{"compound": "niobium trialuminide", "space_group": "I4/mmm, tetragonal", "system": "D0₂₂, equal triaxial tension", "method": "r²SCAN", "strain energy (at 0.8% mean linear strain) [meV/atom]": 3.8, "strain energy (at 2% mean linear strain) [meV/atom]": 22.9, "strain energy (at 4% mean linear strain) [meV/atom]": 86.0, "strain energy (at 6% mean linear strain) [meV/atom]": 182.1, "strain energy (at 8% mean linear strain) [meV/atom]": 305.1, "strain energy (at 10% mean linear strain) [meV/atom]": 449.5}
{"compound": "pristine MgO(100)", "system": "N atom (bonded to C and W) of intact adsorbed W(NtBu)2(NMe2)2, at a coverage of 0.57/nm²", "method": "r2SCAN on r2SCAN+rVV10 geometries", "Bader charge of N (ground state) [e]": -1.19}
{"compound": "hydroxylated m-HfO₂(1̄11) surface bearing 2.3 terminal and 2.3 bridging OH plus 2.3 H₂O per nm²", "system": "reaction O-H* + AlMe2(OiPr) → O-AlMe(OiPr)* + CH4 (first ligand exchange), surface cell area 1.31 nm²", "method": "r2SCAN+rVV10", "remark": "not checked against measurements", "reaction energy (from the separated reactants to the separated products) [eV]": -4.01, "reaction energy (from the separated reactants to the separated products, at the best site found) [eV]": -4.07, "reaction energy (from the separated reactants to the adsorbed products, before desorption) [eV]": -4.27, "desorption energy of the gaseous product [eV]": 0.25}
{"compound": "β-silicon nitride", "space_group": "P6₃/m, hexagonal", "system": "interstitial silver atom, charge -2, spin 1/2, about Cs symmetry, nucleus: N with 3 Si at 1.69 to 1.83 Å, 1.83 Å from the atom with the most spin, mean of 2 alike", "method": "r2SCAN on HSE06 geometries", "remark": "this charge is never the stable one; in a test radical the isotropic part was over 25% off the all-electron value", "isotropic ¹⁴N hyperfine coupling a [MHz]": 11.7, "axial ¹⁴N hyperfine coupling b (A∥ = a + 2b) [MHz]": 1.32}
{"compound": "indium zinc oxide (amorphous, 2 In per 1 Zn)", "system": "O atom (bonded to 3 In and 1 Zn; 2.80 Å from the defect) at an O vacancy (charge 0; the missing O was bonded to 3 In; nearest metals In at 1.7 Å, In at 2.1 Å, In at 3.4 Å, In at 3.6 Å and In at 3.8 Å)", "method": "r²SCAN", "remark": "not checked against measurements; a learned potential made the glass; it may ionize in a larger cell; with the core hole its sign may differ", "initial-state O 1s binding-energy shift (relative to its element's mean in the defect-free film) [eV]": -0.19, "initial-state O 1s binding-energy shift (relative to the same atom without the defect) [eV]": -0.07}
{"compound": "amorphous Si2N2O with 1.7 NH2, 3.4 OH and 3.4 NH per nm²", "system": "etch step (*NH)2(*O)SiF + H2O(g) → (*NH)2SiF(OH) + *OH (H2O breaking the Si-O back bond), at the Si that starts bonded to F at 1.59, O at 1.64, N at 1.69 and N at 1.71 Å, whose 1.64 Å bond breaks, 1.18 nm² cell", "method": "transition-state theory on HSE06-D3(BJ)//r2SCAN+rVV10", "remark": "r2SCAN+rVV10 missed its lab check on barriers; a lower path may exist; its edge-sharing tetrahedra may be unusually reactive; one patch of a glass that a learned potential made; one site of one small amorphous model; the surface is metastable, as it has a lower form", "log10 of the rate of crossing the barrier in s⁻¹ (from the gas at 1 Torr, per free site, 25 °C)": -22.9, "log10 of the rate of crossing the barrier in s⁻¹ (from the gas at 1 Torr, per free site, 250 °C)": -12.1, "log10 of the rate of crossing the barrier in s⁻¹ (from the gas at 1 Torr, per free site, 600 °C)": -6.3, "log10 of the rate constant of crossing the barrier in s⁻¹ (from the adsorbed state, 25 °C)": -19.9, "log10 of the rate constant of crossing the barrier in s⁻¹ (from the adsorbed state, 250 °C)": -5.9, "log10 of the rate constant of crossing the barrier in s⁻¹ (from the adsorbed state, 600 °C)": 1.6}
{"compound": "Sr₅Ti₄O₁₃ (Ruddlesden-Popper)", "system": "(001) film clamped to the lattice of LaNiO3, space group Ccce, the ideal Ruddlesden-Popper cell's axes a ≤ b", "method": "LDA", "remark": "not checked against measurements", "lattice constant a [Å]": 3.759, "lattice constant b [Å]": 3.759, "lattice constant c [Å]": 36.226, "volume per formula unit [Å³]": 255.90, "mean bond angle at the anions that join octahedra [degrees]": 168.6}
{"compound": "O vacancy with added 2 H near the interface of SiO2 on Si0.75Ge0.25(001) strained to Si", "system": "0.3 angstroms inside the Si₀.₇₅Ge₀.₂₅ from interface 1", "method": "TASK", "remark": "one site in one model; shallow levels aren't counted", "stable charge across the gap of Si0.75Ge0.25 [e]": 0.00}
{"compound": "aluminum nitride", "system": "oxygen–zirconium defect pair (O_{N}–Zr_{Al}), charge 0, spin 1, about Cs symmetry, nucleus: Al with 4 N at 1.87 to 1.91 Å, 2.9 Å from the atom with the most spin, mean of 2 alike", "method": "PBEsol on HSE06 geometries", "remark": "the ground state is unsure", "quadrupole coupling eQVzz/h of ²⁷Al [MHz]": -2.50, "net spin on the atom (in its Voronoi cell) [electrons]": 0.053}
{"compound": "H-saturated Si(100)-2×1 (two H per dimer, one on each Si)", "system": "band of the symmetric C-H stretch of CH3 bonded to C (one mode per cell) at the reacting site after the step Si-H* + Ru(EtCp)(dmpd) → Si-Ru(EtCp)* + Hdmpd (dmpd = 2,4-dimethylpentadienyl), 1.2 nm² supercell", "method": "PBEsol", "remark": "the product may have lower forms", "harmonic wavenumber [cm-1]": 2942}
{"compound": "gaseous CrO2(OH)(OtBu)", "system": "name: (tert-butoxo)(hydroxo)dioxochromium", "method": "r2SCAN-D4//ωB97X-D3(BJ)", "remark": "not checked against measurements; the double hybrid and the other functionals disagree; the ion is at best metastable", "adiabatic ionization energy [eV]": 9.51}
{"compound": "alpha-NbO2", "space_group": "I41/a", "system": "P on O's site, on the 16f site with 3 Nb neighbours at a mean 2.04 Å", "method": "r²SCAN", "unpaired electrons (charge 0)": 1, "local moment on the P atom (charge 0, in its PAW sphere) [μB]": -0.01}